According to r2SCAN+rVV10, Ba$_{2}$Ni$_{2}$Zn (space group C2/m) has an enthalpy of formation of -0.11 eV per atom.

At the DFT (r2SCAN) level, La$_{6}$OsO$_{12}$ (space group R$\bar{3}$) shows an electric field gradient V$_{zz}$ at Os of -16.4 ×10²¹ V/m² and a quadrupole asymmetry parameter for osmium of 0.81.

At the r2SCAN+rVV10 level, TlMgNpBr$_{6}$ (space group P$\bar{3}$1c) shows a calculated band gap including spin-orbit coupling of 1.79 eV.

According to r2SCAN+rVV10 with HSE06 band edges, a film of MgSiAs$_{2}$(001) on Ge(100), fit 2 (remark: this method missed its lab check) has a ΔE$_{c}$ (film relative to the substrate) of 0.00 eV.

At the r2SCAN + SOC level, MgVPd$_{6}$ (space group P4/mmm) shows an orbital moment of V for c-axis magnetisation of 0.020 Bohr magnetons and a local orbital moment on V for spin quantisation along the a axis of 0.021 Bohr magnetons.

At the DFT (r2SCAN) level, Zr$_{2}$PtAuAl$_{2}$ (space group P$\bar{6}$m2) shows an electric field gradient V$_{zz}$ at Au of 20.5 ×10²¹ V/m², a quadrupole asymmetry parameter for gold of 0.00, an absolute value of eQV_zz/h at the gold nucleus of 271 MHz and a highest ν$_{NQR}$(Au) of 135 MHz.

At the r2SCAN with hybrid band edges level, amorphous Al0.7Nb0.3O1.8 on monolayer WS2 (remark: a learned potential made the glass; this method failed its lab check) shows a ΔE$_{c}$ (insulator relative to the semiconductor) of 0.901 eV.

At the r2SCAN with HSE06 band edges level, O on N's site in CdGaON (space group Pca21) (in equilibrium with the phases into which the crystal would decompose) (remark: further charges may be stable; Its formation energy is below zero at every Fermi level, so either the crystal takes up this defect in bulk, or a competing phase that would limit it isn't listed) shows a defect formation energy E^f for a mid-gap Fermi level of -1.12 eV.

According to r2SCAN+rVV10, Ba$_{5}$ReN$_{5}$ (space group C2/m) has a calculated energy gap of 0.16 eV.

According to DFT (r2SCAN), YAl$_{7}$N$_{8}$ (space group Cm) (remark: signs depend on the cell's orientation) has an electronic EO coefficient r$_{11}$^el of -0.01 pm/V.

At the DFT (r2SCAN) level, Al$_{0.8}$Ge$_{0.2}$O$_{1.6}$/Ge (remark: a learned potential made the glass; this method failed its lab check) shows a ρ (insulator) of 3.375 g/cm3 and a gate dielectric optical permittivity ε$_{opt}$ of 2.780.

According to r2SCAN+rVV10, BaAg$_{2}$GeSe$_{4}$ (space group I222) has an rms atomic displacement of silver per Cartesian direction at 298 K of 0.177 Å, an rms atomic displacement of barium per Cartesian direction at 298 K of 0.120 Å, an rms atomic displacement of germanium per Cartesian direction at 298 K of 0.105 Å and an rms atomic displacement of selenium per Cartesian direction at 298 K of 0.118 Å.

According to r2SCAN + SOC, Pd12PtCu3 (space group P4/mmm) has a magnetocrystalline anisotropy energy per unit volume of -0.46 MJ/m³ and a magnetocrystalline anisotropy energy of -0.082 meV per magnetic atom.

At the DFT (r2SCAN) level, rhombohedral Ca2Pt6ZnB (space group No. 166) shows an electric field gradient V$_{zz}$ at Pt of -28.7 ×10²¹ V/m² and a quadrupole asymmetry parameter for platinum of 0.04.

At the r2SCAN + SOC level, FeRh$_{4}$Zn$_{3}$ (space group Pmmm) shows a magnetocrystalline anisotropy energy per unit volume of 0.064 MJ/m³ and a magnetocrystalline anisotropy energy of 0.043 meV per magnetic atom.

According to DFT (r2SCAN), Ca2Ni3IrGe4 (space group P-4m2) has an electric field gradient V$_{zz}$ at Ir of -0.58 ×10²¹ V/m² and a quadrupole asymmetry parameter for iridium of 0.00.